Computed values

sulfur incorporated at one Sc lattice site 4.8 Å beneath the ScSi(010) surface (Sc-terminated), c shortest, b longest axis, S relaxes away from the substitutional position | rev-vdW-DF2 | z(S) − z(top atoms of clean surface) -3.69 Å | S displacement from the ideal lattice site 1.14 Å | nearest S–Si separation 2.16 Å | Bader charge on S -1.31 e | largest shift in a host atom's position 0.55 Å
SiO2 (amorphous, dried, strained and exposed Si, free OH: 1.4/nm²), C atom (bonded to 3 H and C; one of 3 alike) of intact adsorbed tBuCOOH, coverage 0.69 × 10¹⁴ cm⁻² | PBEsol ΔSCF on r2SCAN+rVV10 geometries (remark: not checked against measurements; one small patch, and a learned potential made the glass; the surface is metastable, as it has a lower form; at best metastable, as a reacted form is lower) | core-level C 1s binding-energy shift (relative to C bonded to 3 H and C in gaseous tBuCOOH, a mean over 3 such atoms) 0.54 eV
non-crystalline In-Zn oxide of metal composition In:Zn = 5:1, O atom (bonded to 4 In; 2.98 Å from the defect) at an O vacancy (charge 0; the missing O was bonded to 3 In; nearest metals In at 1.8 Å, In at 1.9 Å, In at 2.4 Å, Zn at 3.0 Å and In at 3.8 Å) | LAK on r2SCAN geometries (remark: such values missed their lab check; a learned potential made the glass) | ¹⁷O NMR quadrupolar coupling parameter C_Q 2.23 MHz
AlN (aluminum nitride), C substitutional on Al (CAl), charge 0, Cs symmetry, local vibrational mode: the highest of 3 | r2SCAN | fraction of the mode's kinetic energy localized on the defect's C atom 0.66 | normalized kinetic energy distribution (KED) weight in the mode for a neighboring N atom 1.49 Å away from the defect's C 0.12 | KE(N)/KE(mode) for N at 1.50 Å from defect C (higher ratio of 2 such atoms) 0.07 | fraction of the mode's kinetic energy on an N atom 1.50 Å from the defect's C (smaller fraction of 2 such atoms) 0.05 | polar angle θ of the displacement relative to c (defect C) 20 °
monoclinic Hf0.5Zr0.5O2 (P21/c) alloyed with La and W at 6.25% and 3.12% of the metal sites, respectively, fully relaxed Zr15Hf14La2WO64 supercell, one special quasi-random structure | r2SCAN+rVV10 | effective CN of W 5.9 | mean interatomic distance from W to its bonded neighbors 1.956 Å | effective CN of O 3.3 | mean interatomic distance from O to its bonded neighbors 2.134 Å
non-crystalline In-Ga oxide of metal composition In:Ga = 1:1, O atom (bonded to 2 In and 1 Ga; to 3 In and 1 Ga without the defect; 2.77 Å from the defect) at interstitial H (charge -1; as a hydroxyl; nearest metals Ga at 2.3 Å, Ga at 2.6 Å, In at 2.6 Å, In at 2.9 Å and Ga at 3.1 Å) | HSE06 on r2SCAN geometries (remark: such values missed their lab check; a learned potential made the glass; metals trap two of the electrons, and in HSE06 such forms are almost never as stable as charge +1; includes a lasting rearrangement of the glass) | ¹⁷O NMR quadrupolar coupling parameter C_Q 4.06 MHz
HfN (hafnium nitride) (Fm-3m), under [110] uniaxial tensile stress | PBEsol (remark: the same calculation in r2SCAN missed its lab check; in r2SCAN an instability sets in before the peak) | ideal tensile strength (first maximum of the true stress) 50.5 GPa
amorphous indium gallium zinc oxide with an atomic ratio of In:Ga:Zn = 1:1:2, O atom (neighbours Ga at 1.89 Å (which has 4 O), Zn at 1.93 Å (3 O), Zn at 2.02 Å (4 O), In at 2.59 Å (6 O); 3.14 Å from the defect) at an O vacancy holding one H (charge 0; as H on metal; the missing O was bonded to 3 In and 1 Zn; nearest metals Zn at 1.9 Å, In at 2.0 Å, In at 2.3 Å, In at 2.6 Å and Zn at 3.7 Å) | r2SCAN (remark: a learned potential made the glass; it may ionize in a larger cell; this form is never the stable one in HSE06) | s-channel spin population in the atom's projector augmented-wave sphere 0.011 electrons | p-electron spin moment of the atom within its PAW sphere 0.040 electrons
amorphous InGaZnO4 slab bearing 6.9 OH per square nanometer of surface, band of the bend of OH bonded to Ga and In (the 3rd highest in wavenumber of 4 such; 2 modes per cell) at the reacting site before the step O-H* + O-AlCl2* → (O)2AlCl* + HCl (earlier: AlCl3 monomer binds at O-H and loses Cl as HCl), computational cell 1.2 nm² in area | r2SCAN+rVV10 (remark: such values missed their lab check in r2SCAN+rVV10; one small patch, and a learned potential made the glass; other bonds also changed, which the equation doesn't show) | harmonic frequency ω of the band's lowest-frequency mode 832 cm-1 | upper end of the band's harmonic frequency range 860 cm-1 | harmonic vibrational frequency for an electric field normal to the surface 857 cm-1 | IR frequency in the harmonic approximation, with the E-field along the surface 848 cm-1
wurtzite GaN (P63mc), Fe on Ga's site next to Sc on Ga's site, charge +1, spin 2, about C1 symmetry, nucleus: Ga with 4 N at 1.92 to 1.97 Å, 3.24 Å from the atom with the most spin | HSE06 | ⁶⁹Ga quadrupolar coupling constant C_Q 14.8 MHz | η_EFG 0.54 | atomic spin population (Voronoi partitioning) 0.014 electrons | net s-electron spin within the atom's projector augmented-wave sphere 0.004 electrons | atomic p spin population ρ_p (PAW sphere) 0.010 electrons | d-orbital spin population in the atom's PAW sphere 0.002 electrons
hydroxylated m-ZrO2(001) [7.5 bridging OH nm⁻², 7.5 OH nm⁻² → Br], removal of one surface atom as ZrBr4(g), periodic surface cell, 1.07 nm² in area | rev-vdW-DF2//r2SCAN+rVV10 (remark: not checked against measurements; an upper bound) | lowest removal energy found among the sites, with any ligands supplied by the surface 3.58 eV
InP (indium phosphide) (F-43m), ordered alloy formed by replacing 1 out of every 8 P atoms with Bi, neutral In8P7Bi supercell, space group F-43m, uniaxial tension along [111], all other stress components relaxed | HSE06 on r2SCAN geometries (remark: on a coarse k-mesh that may miss the band edges) | E_g at the highest stress reached in r2SCAN (highest filled to lowest empty state, 0 if the impurity supplies carriers) 0.00 eV